[HSE06 hybrid DFT] lead zirconate (Pbam), Bi replacing Pb, at the 4h position with 8 O nearest neighbours, average bond length 2.73 Å (remark: spin-orbit coupling matters here, and is left out; a charge may not be stable; the carriers may be the host's own; the host's gap is unsure; this method missed its lab check): charge-state transition level (+3/+1) referenced to the VBM = 0.27 eV, charge-state transition level (+3/+1) under the CBM = 3.66 eV
[DD-r²SCAN] zinc-blende silicon carbide, Zn replacing Si, N↑ − N↓ equivalent to 1 μB at q = -1 and 0 μB at q = -2: charge-state transition level (−1/−2) referenced to the VBM = 1.50 eV, charge-state transition level (−1/−2) under the CBM = 1.11 eV
[HSE06 hybrid DFT] ordered Mg0.5Zn0.5O (Pmc2_1), Pt replacing Mg, ordered alloy (remark: spin-orbit coupling matters here, and is left out; less sure for a partly filled d or f shell; the host's gap may be too narrow): charge-state transition level (+2/+1) referenced to the VBM = 1.31 eV, charge-state transition level (+2/+1) under the CBM = 2.55 eV, charge-state transition level (+1/0) referenced to the VBM = 2.13 eV, charge-state transition level (+1/0) under the CBM = 1.73 eV, charge-state transition level (0/−1) referenced to the VBM = 2.89 eV, charge-state transition level (0/−1) under the CBM = 0.98 eV
[r2SCAN meta-GGA] sinoite (disilicon dinitride oxide), C replacing N next to B replacing Si, ground-state configuration in each charge state (remark: not checked against measurements): charge-state transition level (0/−1) referenced to the VBM = 0.74 eV, dε(0/-1)/dP, referenced to the VBM = 53 meV/GPa, linear pressure coefficient of E_CBM − ε(0/-1) = 14 meV/GPa
[HSE06 hybrid DFT] beta-silicon nitride (P6_3/m), Mg replacing Si next to C replacing Si, ground-state configuration in each charge state (remark: not checked against measurements): charge-state transition level (0/−1) referenced to the VBM = 2.05 eV, dε(0/-1)/dP, referenced to the VBM = 17 meV/GPa, linear pressure coefficient of E_CBM − ε(0/-1) = -4 meV/GPa
[DD-RSH-CAM] 2H-molybdenum ditelluride (P6_3/mmc), Au interstitial (remark: a lower state may be missing; spin-orbit coupling matters here, and is left out; less sure for a partly filled d or f shell; a charge may not be stable; this method missed its lab check): charge-state transition level (+1/0) referenced to the VBM = 0.89 eV, charge-state transition level (+1/0) under the CBM = 0.25 eV, charge-state transition level (0/−1) referenced to the VBM = 0.97 eV, charge-state transition level (0/−1) under the CBM = 0.17 eV
[G₀W₀@r²SCAN + r²SCAN relaxation energies] Al7BN8 (Cm), Pt interstitial, ordered alloy (remark: a lower state may be missing; spin-orbit coupling matters here, and is left out; less sure for a partly filled d or f shell; an unsure finite-size correction; the host's gap may be too narrow; not converged with the cell's size; not checked against measurements): charge-state transition level (+4/+2) referenced to the VBM = 0.55 eV
[r²SCAN+rVV10 with HSE06 band edges] Al4Sb3As (P-43m), F on As's site, an ordered alloy (remark: a charge may not be stable; spin-orbit coupling matters here, and is left out): charge-state transition level (0/−2) referenced to the VBM = 1.24 eV, charge-state transition level (0/−2) under the CBM = 0.18 eV
[DD-RSH-CAM] Zn2SnO4 (P4122), interstitial Mo (remark: a lower state may be missing; the guest may have taken a host atom's site; less sure for a partly filled d or f shell; the host's gap may be too wide; this method missed its lab check): charge-state transition level (+4/+3) referenced to the VBM = 2.65 eV, charge-state transition level (+4/+3) under the CBM = 2.13 eV
[DD-r²SCAN] InGaZnO4 (P2/m), Al on Ga's site next to a vacancy of Zn, with its cations ordered, net spin 1 μB at charge +1 and 0 μB at charge 0 (remark: one charge is never the lowest (negative U)): charge-state transition level (+1/0) referenced to the VBM = 1.87 eV, charge-state transition level (+1/0) under the CBM = 2.21 eV
[DD-r²SCAN] quartz (silica) (P3_221), As replacing Si next to Al replacing Si, N↑ − N↓ equivalent to 1 μB at q = +1 and 0 μB at q = 0: charge-state transition level (+1/0) referenced to the VBM = 2.14 eV, charge-state transition level (+1/0) under the CBM = 8.44 eV
[G₀W₀@r²SCAN + r²SCAN relaxation energies] zircon (ZrSiO4), Ba replacing Si (remark: the host's gap may be too narrow; the carriers probably lie mostly on the host's atoms; not converged with the cell's size; not checked against measurements): charge-state transition level (+1/0) referenced to the VBM = 1.37 eV
[DD-RSH-CAM] C-type dysprosium oxide, Cr replacing Dy, Wyckoff 8a site, 6-fold coordinated by O, mean neighbour distance 2.28 Å (remark: less sure for a partly filled d or f shell; a charge may not be stable; the carriers may be the host's own; the host's gap may be too wide; this method missed its lab check): charge-state transition level (+3/+2) referenced to the VBM = 0.22 eV, charge-state transition level (+3/+2) under the CBM = 6.51 eV
[HISS] rhombohedral lanthanum aluminate, vacant Al site, N↑ − N↓ equivalent to 0 μB at q = -1 and 1 μB at q = -2 (remark: one charge is never the lowest (negative U); this method missed its lab check): charge-state transition level (−1/−2) referenced to the VBM = 1.79 eV, charge-state transition level (−1/−2) under the CBM = 4.37 eV
[r2SCAN meta-GGA] zinc-blende InP (F-43m), O on P's site next to Sn on In's site, in its lowest form at each charge (remark: the pair may not be bound): charge-state transition level (+2/0) referenced to the VBM = 0.21 eV, dε(+2/0)/dP, referenced to the VBM = -26 meV/GPa, linear pressure coefficient of E_CBM − ε(+2/0) = 111 meV/GPa
[r2SCAN meta-GGA] diamond cubic Si (Fd-3m), Zn on Si's site next to Zn on Si's site, in its lowest form at each charge: charge-state transition level (−1/−2) referenced to the VBM = 0.45 eV, dε(-1/-2)/dP, referenced to the VBM = 2 meV/GPa, linear pressure coefficient of E_CBM − ε(-1/-2) = -20 meV/GPa
[HSEsol] wurtzite zinc oxide (P6_3mc), N replacing O next to Al replacing Zn, ground-state configuration in each charge state (remark: the pair may not be bound; not checked against measurements): charge-state transition level (+1/0) referenced to the VBM = 0.55 eV, dε(+1/0)/dP, referenced to the VBM = -15 meV/GPa, linear pressure coefficient of E_CBM − ε(+1/0) = 30 meV/GPa
[DD-RSH-CAM] rhombohedral Bi2Te3 (R-3m), Si on Te's site, on the 6c site with 3 Bi + 2 Te neighbours at a mean 3.36 Å (remark: spin-orbit coupling matters here, and is left out; this method missed its lab check): charge-state transition level (0/−2) referenced to the VBM = 0.28 eV, charge-state transition level (0/−2) under the CBM = 0.41 eV
[r2SCAN meta-GGA] alpha-alumina (R-3c), H interstitial next to Zr replacing Al, ground-state configuration in each charge state (remark: not checked against measurements): charge-state transition level (0/−1) referenced to the VBM = 6.25 eV, dε(0/-1)/dP, referenced to the VBM = 16 meV/GPa, linear pressure coefficient of E_CBM − ε(0/-1) = 34 meV/GPa
[G₀W₀@r²SCAN + r²SCAN relaxation energies] ordered In0.25Al0.75P (P-43m), Sr replacing Al, ordered alloy (remark: the host's gap may be too narrow; not converged with the cell's size; not checked against measurements): charge-state transition level (0/−1) referenced to the VBM = 0.70 eV
[r2SCAN meta-GGA] monoclinic ZrO2 (P21/c), La on Zr's site next to Y on Zr's site, in its lowest form at each charge (remark: the pair may not be bound; its two charges lie on unlike sites or axes; not checked against measurements): charge-state transition level (0/−2) referenced to the VBM = 0.32 eV, dε(0/-2)/dP, referenced to the VBM = 10 meV/GPa, linear pressure coefficient of E_CBM − ε(0/-2) = -9 meV/GPa
[r²SCAN+rVV10 on r²SCAN geometries] one Ag interstitial in porous carbon-doped oxide (SiCOH) with a methyl-to-Si ratio of 2/3, average of the lowest-energy sites of the cells (remark: not checked against measurements; the glass is a bond-switching model): charge-state transition level (+1/0) referenced to the VBM = 3.70 eV, charge-state transition level (0/−1) referenced to the VBM = 4.62 eV
[r²SCAN with HSE06 band edges] alpha-aluminum fluoride (R-3c), Nb replacing Al (remark: less sure for a partly filled d or f shell; an unsure finite-size correction; the host's gap may be too narrow): charge-state transition level (+2/+1) referenced to the VBM = 3.89 eV, charge-state transition level (+2/+1) under the CBM = 6.63 eV
[r2SCAN meta-GGA] Rh atom dissolved interstitially in amorphous ZnSnO3, average of the lowest-energy sites of the cells (remark: not checked against measurements; a learned potential made the glass; charge or spin leaves the guest in some cells; a charge between them is left out, as it didn't stay on the guest; inside a band): charge-state transition level (+3/−1) referenced to the VBM = 1.41 eV
[r²SCAN with HSE06 band edges] ferroelectric strontium bismuth tantalate, Mn interstitial (remark: a lower state may be missing; less sure for a partly filled d or f shell; an unsure finite-size correction; the carriers may be the host's own; a charge may not be stable; the host's gap is unsure): charge-state transition level (+7/+6) referenced to the VBM = 0.47 eV, charge-state transition level (+7/+6) under the CBM = 3.30 eV
[HISS] rutile titanium dioxide (P4_2/mnm), Os replacing Ti, N↑ − N↓ equivalent to 1 μB at q = +3 and 2 μB at q = +2 (remark: depends on the cell's size; this method missed its lab check): charge-state transition level (+3/+2) referenced to the VBM = 1.29 eV, charge-state transition level (+3/+2) under the CBM = 2.87 eV
[r²SCAN+rVV10 with HSE06 band edges] wurtzite cadmium sulfide, Pd interstitial (remark: a lower state may be missing; less sure for a partly filled d or f shell; a charge may not be stable): charge-state transition level (+2/+1) referenced to the VBM = 0.28 eV, charge-state transition level (+2/+1) under the CBM = 1.95 eV
[dielectric-dependent range-separated hybrid r²SCAN] Sb_S in free-standing monolayer 1T-PtS2 (remark: such values missed their lab check): charge-state transition level (+1/0) referenced to the VBM = 0.63 eV, charge-state transition level (+1/0) under the CBM = 2.53 eV, ε(+1/0) − E_vac = -6.64 eV, charge-state transition level (0/−1) referenced to the VBM = 1.51 eV, charge-state transition level (0/−1) under the CBM = 1.65 eV, ε(0/-1) − E_vac = -5.75 eV
[rev-vdW-DF2] niobium ad-atom on a single freestanding sheet of 2H-phase WSe2 (remark: the same atoms are lower as another defect; such values missed their lab check): charge-state transition level (+2/+1) referenced to the VBM = -0.55 eV, charge-state transition level (+2/+1) under the CBM = 2.15 eV, ε(+2/+1) − E_vac = -5.87 eV, charge-state transition level (+1/0) referenced to the VBM = 0.47 eV, charge-state transition level (+1/0) under the CBM = 1.13 eV, ε(+1/0) − E_vac = -4.85 eV
[r²SCAN with HSE06 band edges] rhombohedral barium titanate, K replacing Ba (remark: the host's gap is unsure; the carriers probably lie mostly on the host's atoms; this method missed its lab check): charge-state transition level (+1/−1) referenced to the VBM = 0.51 eV, charge-state transition level (+1/−1) under the CBM = 3.45 eV
[HSE06 hybrid DFT] Sb_Se in free-standing monolayer 1T-SnSe2 (remark: the defect holds the carrier little better than the perfect sheet does; the same atoms are lower as another defect; such values missed their lab check): charge-state transition level (+2/+1) referenced to the VBM = -0.32 eV, charge-state transition level (+2/+1) under the CBM = 1.85 eV, ε(+2/+1) − E_vac = -6.90 eV
[r2SCAN meta-GGA] zinc-blende aluminum arsenide (F-43m), Be replacing Al next to Be replacing Al, ground-state configuration in each charge state (remark: the pair may not be bound; not checked against measurements): charge-state transition level (−1/−2) referenced to the VBM = 0.35 eV, dε(-1/-2)/dP, referenced to the VBM = 3 meV/GPa, linear pressure coefficient of E_CBM − ε(-1/-2) = -23 meV/GPa